Computed values

Si(111), with one F on each top Si atom, etch step (*Si)2SiF2 + HCl(g) → (*Si)SiClF2 + *SiH (HCl breaking the Si-Si back bond; once the site has reacted with 1 F2), 1.15 nm² cell; r2SCAN+rVV10 (remark: an adsorbed atom starts beneath the surface; its k-points omit Γ, so the gap may be too wide; other bonds change too); calculated HOMO–LUMO gap of the thin slab with the reaction products adsorbed, including surface states 1.48 eV
bare bixbyite In2O3(111), reaction InCl3* + CH3CN(g) → InCl3(CH3CN)* at a top In atom (originally bonded to 5 O), 1.78 nm² cell; ωB97M-V//r2SCAN+rVV10 (remark: not checked against measurements; a state may be metastable; the last uptake includes an O atom's return to its site); reaction energy for uptake of the ligand -0.52 eV
solid Zn2(C5H15N2Si)2(Et)2 (C5H15N2Si has SMILES CN(C)[N-][Si](C)(C)C), molecular crystal, space group P-1, 1 formula unit per primitive cell, an ordered model of a disordered crystal; rev-vdW-DF2; mass per unit volume 1.322 g/cm³
gas-phase reaction Al(Me-amd)Cl2 → Al(CH3)Cl2 + CH3NCNCH3, Me-amd: N,N'-dimethylacetamidinate; optB88-vdW//PBE0-D3(BJ) (remark: not checked against measurements); enthalpy of reaction at 298 K 259.8 kJ/mol
methylated amorphous SiO₂ with 2.8 × 10¹⁴ Si-CH₃/cm² and 1.4 × 10¹⁴ OH/cm² (SiOCH model), hydridodimethylaluminium adsorbed, 1.45 nm² surface unit cell; HSE06-D3(BJ)//r2SCAN+rVV10 (remark: not checked against measurements; one patch of a glass that a learned potential made; the slab may have a lower form); E_ads of the molecule (negative = bound) -1.16 eV
tetragonal BaO₃Ti, N_O center, substitutional on Wyckoff letter c (multiplicity 2), titanium coordination number 2, mean neighbour distance 1.99 Å; DD-RSH-CAM (remark: the perfect host is probably unstable at 0 K; an unsure finite-size correction; this method missed its lab check); (4+/5+) level relative to the valence band maximum 1.28 eV; (4+/5+) level's depth below the conduction band minimum 3.08 eV
H–Ti pair (neutral atoms, isolated), pair energy minus the sum of the isolated-atom energies, lowest state found; scalar-relativistic CCSD(T) (remark: not checked against measurements); V(r = 1.2 Å) 0.816 eV; V(r = 1.4 Å) -1.070 eV
fluorinated m-HfO₂(1̄11) with 18.3 F/nm², reaction Hf(C2H5)* + F* + C2H6(g) → Hf(C2H5)2* + HF(g) at a top Hf atom (originally bonded to already come out onto the surface, 6.3 Å from its site, and has 6 F), after surface restructuring, in a cell of 1.31 nm²; RPBE//r2SCAN+rVV10 (remark: not checked against measurements; the surface has many rebuilt forms, and lower ones may exist; the surface is metastable, as it has a lower form); reaction energy for uptake of the ligand 2.73 eV
5-layer stack of GaSe in AbbA BccB CaaC AbbA BccB stacking, stacking sequence read from the bottom up, capital letters denote anions; optB86b-vdW (remark: not checked against measurements); site-averaged electrostatic potential difference φ_2 − φ_1 (layers indexed bottom to top) -12.5 mV; site-averaged electrostatic potential difference φ_3 − φ_2 (layers indexed bottom to top) -22.4 mV; site-averaged electrostatic potential difference φ_4 − φ_3 (layers indexed bottom to top) -24.5 mV; site-averaged electrostatic potential difference φ_5 − φ_4 (layers indexed bottom to top) -35.0 mV
amorphous MoO₃ with an OH density of 4.1 nm⁻², as a model of native Mo oxide, MoO2Cl2 adsorbed on a full inhibitor layer of (dimethylamino)trimethylsilane (bound by SiMe3(NMe2) + H* → SiC3H9* + C2H7N; 2.7 per nm²), less one molecule per cell,, 1.46 nm² surface unit cell; r2SCAN+rVV10 (remark: not checked against measurements; one patch of a glass that a learned potential made); E_ads of the molecule (negative = bound) -0.97 eV
2H-Se₂W [No. 194], Pt_W center; DD-RSH-CAM; upper limit of the stable charge-state range 1 e
KNbO₃ perovskite, (001) film, +3% biaxial epitaxial strain, Amm2, apc ≤ bpc; DFT-PBEsol (remark: the same calculation in r2SCAN+rVV10 missed its lab check; the cell is polar, so this may be a frozen ferroelectric's response; r2SCAN+rVV10 missed a lab check of how strain shifts anatase's soft mode); wavenumber of the soft transverse optical phonon polarised along a 296 cm^-1; soft-mode frequency (E ∥ b) 296 cm^-1; c-axis soft-mode frequency 195 cm^-1; soft-mode fraction of the ionic dielectric tensor component ε_ion,aa 0.34; relative weight of the soft mode in the phonon part of the permittivity (E ∥ b) 0.34; relative weight of the soft mode in the phonon part of the permittivity (E ∥ c) 0.92
Na on W's site in free-standing monolayer 2H-WS2; rev-vdW-DF2 (remark: such values missed their lab check); (0/+) level relative to the valence band maximum 0.04 eV; (0/+) level's depth below the conduction band minimum 1.82 eV; (+1/0) charge transition level relative to the vacuum level -5.89 eV; (−/0) level relative to the valence band maximum 0.96 eV; (−/0) level's depth below the conduction band minimum 0.91 eV; (0/-1) charge transition level relative to the vacuum level -4.97 eV
tetragonal Al₃Ti [No. 139], vacancies created by randomly removing Al atoms, DO22 structure, 3.1 defects/100 lattice sites = 4% of Al positions; r2SCAN on PBEsol geometries; rough proportion of the projected density of states (PDOS) at the Fermi energy due to titanium 87 %; rough proportion of the projected density of states (PDOS) at the Fermi energy due to aluminum 13 %
an O vacancy with added S near the interface of amorphous Al2O3 on amorphous InGa3Zn2O8, 0.3 Å into the amorphous InGa3Zn2O8 from interface 1; TASK (remark: one site in one model; the glass itself may hold the carrier; includes a wider rearrangement of the stack; the same calculation in HSE06 missed its lab check); +2/0 CTL referenced to the VBM of amorphous InGa₃Zn₂O₈ 0.35 eV
the gas-phase oxygen transfer MoO3 + CO → MoO2 + CO2; transition-state theory with Eckart tunneling on PW6B95-D3(BJ)//ωB97X-D3(BJ) (remark: the same calculation in ωB97M-V missed its lab check on rates; in ωB97M-V at 300 °C it's limited by the products' separation, so only an upper bound; part of the path wasn't followed, so the barrier may be higher; needs a change of spin, so may be far slower; overstated, as the saddle lies below the reactants; the pair may be trapped as a complex); log₁₀ k∞ at 100 °C (singlet PES, k∞ in cm³ molec⁻¹ s⁻¹) -11.1; log₁₀ k∞ at 200 °C (singlet PES, k∞ in cm³ molec⁻¹ s⁻¹) -10.6; log₁₀ k∞ at 300 °C (singlet PES, k∞ in cm³ molec⁻¹ s⁻¹) -10.3; log₁₀ k∞ at 400 °C (singlet PES, k∞ in cm³ molec⁻¹ s⁻¹) -10.2
an O dangling bond (backed by one Hf) with added H near the interface of amorphous HfO2 on monolayer WSe2, 1.3 Å into the amorphous HfO2 from interface 1; r2SCAN+rVV10 (remark: one site in one model; a lower structure may be missing; not checked against measurements); binding energy Eb referenced to an isolated H atom, positive for a bound state, with the defect charge unchanged at 0 5.44 eV; binding energy (positive if bound) relative to a free H atom (Fermi level at the VBM of monolayer WSe2) 5.05 eV; binding energy (positive if bound) relative to a free H atom (Fermi level at mid-gap of monolayer WSe2) 4.35 eV; binding energy (positive if bound) relative to a free H atom (Fermi level at the CBM of monolayer WSe2) 3.65 eV
Si–N bond cleavage in Si(NHSiH₃)(OH)₂-NHSiH₃ (silicon nitride cluster model) via acid hydrolysis with aqueous H₃O⁺, 3 added explicit waters, c(etchant) = 1 mol/L, along the associative path; PBE0-D3(BJ)/SMD//B3LYP-D4 (remark: this method missed its lab check; no saddle was found, so a constrained structure stands in for it); Gibbs free energy of the fourth transition state (Si-N bond cleavage) relative to the separated reactants at 25 °C 15.2 kJ/mol
cubic Al₃Sc [No. 221], freestanding (100) thin film (t = 1.02 nm), 5 atomic layers thick, Al-terminated top and bottom, current in the [010] direction at 300 K, site-projected within atomic spheres; DFT (r2SCAN); relative contribution of atomic layer 1 from the top (aluminum) to the ballistic conductance 15.8 %; fraction of the ballistic conductance carried by layer 2 from the top (Al/Sc) 30.1 %; relative contribution of atomic layer 3 from the top (aluminum) to the ballistic conductance 8.3 %
Cl dissociation step SiClN(C(CH₃)(NCH(CH₃)₂))(CH(CH₃)₂)(ad) → SiN(C(CH₃)(NCH(CH₃)₂))(CH(CH₃)₂)(ad) + Cl(ad) on the Ni/Si-terminated NiSi(111) slab; rev-vdW-DF2 (remark: not checked against measurements; the surface itself rearranges); reaction energy relative to isolated adsorbed species, without coadsorbate interactions -0.84 eV
non-crystalline In–Ga–Zn oxide with [In]:[Ga]:[Zn] = 1:3:2, O atom (bonded to 1 In, 1 Ga and 1 Zn; 2.75 Å from the defect) at an O vacancy holding two H (charge +2; as one H on metal and a hydroxyl; the missing O was bonded to 2 Ga and 1 Zn; nearest metals Ga at 1.9 Å, Ga at 2.0 Å, Zn at 2.9 Å, Ga at 3.3 Å and Ga at 3.3 Å); HSE06 on r2SCAN geometries (remark: such values missed their lab check; a learned potential made the glass); oxygen-17 quadrupolar coupling C_Q 5.37 MHz
hafnium-doped wurtzite Zn₀.₆₇Mg₀.₃₃O (2.08% of the cation sites) with 2.08% compensating cation vacancies, fully relaxed Zn₃₀Mg₁₆HfO₄₈ supercell, one special quasi-random structure; hybrid DFT (HSE06) (remark: this method missed its lab check); calculated energy gap (counting any defect levels) 3.03 eV
stepped Ru(101̄5) with one Ru atom at a depth of 0.8 Å replaced by Hf; rev-vdW-DF2 (remark: this method missed its lab check on pure metals); energy to replace one ruthenium atom with hafnium using the elemental solids as reservoirs -1.82 eV; impurity segregation energy, E(this site) − E(same site type 3.9 Å deep) -0.91 eV
orthorhombic NiSbZr [No. 62], r2SCAN-optimized geometry with lattice parameters b < a < c; DFT-PBEsol; mean Fermi velocity vF 3.15 ×10⁵ m/s